With r²SCAN, we obtain for a neutral vacant magnesium site in MgHgZn₂Te₄ in P3m1 (cell size N_atoms = 32) (remark: doubtful) a cell spin magnetic moment of 0.437 μB and a maximum atom-resolved spin moment of 0.106 μB. Calculations on a neutral vacant aluminum site (site 4 of 5) in InAl₅As₅Sb in Cm (cell size N_atoms = 36) with HISS (remark: doubtful) yield a cell spin magnetic moment of 1 μB and a maximum atom-resolved spin moment of 0.203 μB. Calculations on FeF₂ in C2/m with PBEsol+DMFT (remark: not the ground state) yield a maximum long-time d-shell magnetic moment in the paramagnetic phase of 3.915 μB and a largest instantaneous d-electron local moment of 3.926 μB. With HSE, we obtain for a tin atom occupying an indium lattice site in HfPdIn in P31m (1 out of 9) a substitution energy of -0.02 eV. Calculations on the (100) facet of LaBi₂Sb₂ in Cmcm (9.0 Å thin film) with HSE yield a WF of 3.84 eV. Calculations on Ti2SiMoC4 in P3m1 with r²SCAN yield a mean density of states in a window of roughly ±0.4 eV centred on E_F of 0.373 states/eV per atom. With GGA-PBEsol, we obtain for LaPt₂ZnSi in P4/nmm a volume per atom of 18.4 Å³/atom. With r²SCAN, we obtain for the (111) surface of L12 Mn3Sb in Pm-3m (4.3 Å film) a mean nearest-neighbor separation of 2.656 Å, an extent of the slab's atomic coordinates along the surface normal of 2.969 Å and a minimum distance between any two atoms of 2.635 Å. Calculations on a neutral vacant copper site (next to 3 Al and 9 Cu) in NiCu₂Al in Cm (cell size N_atoms = 36) with DFT-LDA yield a mean density of states in a window of roughly ±0.4 eV centred on E_F of 0.529 states/eV per atom. With vdW-DF2, we obtain for an arsenic atom occupying a ruthenium lattice site in rutile RuO₂ (1 out of 8) a mean density of states in a window of roughly ±0.4 eV centred on E_F of 0.614 states/eV per atom. With r²SCAN, we obtain for EuZnAl₃ in F222 a speed of sound (longitudinal, polycrystalline) of 5.015 km s⁻¹, a speed of sound (shear waves, polycrystal) of 3.041 km s⁻¹ and a Debye temperature from elastic wave velocities of 366.4 K. With r2SCAN-L, we obtain for the (010) facet of Co₄Al₅Si in C2/m (7.9 Å thin film) a mean density of states in a window of roughly ±0.2 eV centred on E_F of 0.700 states/eV per atom. With rev-vdW-DF2, we obtain for HfZr2SSe3Te2 in Cm a mean density of states in a window of roughly ±0.4 eV centred on E_F of 0.210 states/eV per atom and an energy relative to the composition-weighted average of Hf₃SSe₃Te₂ and Zr₃SSe₃Te₂ in their Cm forms of -3.844 meV per atom. Calculations on a 2D sheet of ordered W₀.₄Mo₀.₆Se₂ with r2SCAN+D3(BJ)-ATM yield an E_vac − E_CBM of 3.92 eV. Calculations on a platinum atom occupying a copper lattice site in CsCu₃O₂ in P3̄m1 (with 5.56% platinum) with HSE (remark: doubtful: the cell isn't fully relaxed) yield a theoretical widest band gap in the vicinity of the Fermi level of 1.595 eV, a theoretical E_gap (HOMO-LUMO) of 0.755 eV, a cell spin magnetic moment of 1 μB and a maximum atom-resolved spin moment of 0.467 μB. Calculations on Pb₄SnSe₂STe₂ in Amm2 with r²SCAN yield a volume per atom of 31.0 Å³/atom. With r²SCAN, we obtain for a neutral boron interstitial defect in Ca₂PtAl₃ in P6₃/mmc (cell size N_atoms = 36) a mean density of states in a window of roughly ±0.4 eV centred on E_F of 0.314 states/eV per atom. With r²SCAN, we obtain for the (001) surface of ScNiAl2 in Cmcm (16.6 Å film) a mean nearest-neighbor separation of 2.459 Å, an extent of the slab's atomic coordinates along the surface normal of 15.77 Å and a minimum distance between any two atoms of 2.377 Å. With GGA-PBEsol, we obtain for the (100) facet of InGa₄As₂Sb₃ in I4̄m2 (4.3 Å thin film) an ionisation energy of 4.63 eV. Calculations on the (100) facet of Pt₅Cu₂Ga in Pbam (5.4 Å thin film) with r2SCAN+SOC (remark: doubtful: it includes the strain energy of another functional's geometry) yield a surface energy per unit area of 1.94 J/m². Calculations on a neutral C interstitial in Hf2InC MAX phase in P63/mmc (32-atom cell) with r²SCAN yield a mean density of states in a window of roughly ±0.4 eV centred on E_F of 0.345 states/eV per atom. With HSE, we obtain for Y₆RuIn₂ in P6̄2m a mean density of states in a window of roughly ±0.4 eV centred on E_F of 0.884 states/eV per atom. With GGA-PBEsol, we obtain for B substituting for C in VMoC in Pca21 (1 in 8) a substitution energy of 0.55 eV. With HSE, we obtain for the (100) facet of PtAu₃ in I4/mmm (6.2 Å thin film) a theoretical energy gap of 0.00 eV.